1. Ga1 N1, vacancy–Sc complex (VGa–ScGa), charge -2, spin 1/2, about C1 symmetry, nucleus: Ga with 4 N at 1.92 to 1.96 Å, 1.92 Å from the atom with the most spin, the lower in isotropic coupling's size of 2 such: HSE06 hybrid DFT (remark: the isotropic part lacks core polarization) gallium-69 hyperfine parameter along the principal axis of weakest coupling -99.8 MHz, intermediate-magnitude principal value of the ⁶⁹Ga hyperfine tensor -103 MHz, largest-magnitude principal value of the ⁶⁹Ga hyperfine tensor -103 MHz
2. β-Ga2O3, O–Ge complex (O_i–Ge_Ga), charge 0, spin 1/2, on the Ga site with 4 O at a mean 1.84 Å, about C1 symmetry, nucleus: Ga with 6 O at 1.93 to 2.07 Å, 2.89 Å from the atom with the most spin: HSE06 hybrid DFT (remark: this charge is never the stable one; the isotropic part lacks core polarization) gallium-69 hyperfine parameter along the principal axis of weakest coupling -23.1 MHz, intermediate-magnitude principal value of the ⁶⁹Ga hyperfine tensor -23.6 MHz, largest-magnitude principal value of the ⁶⁹Ga hyperfine tensor -25.0 MHz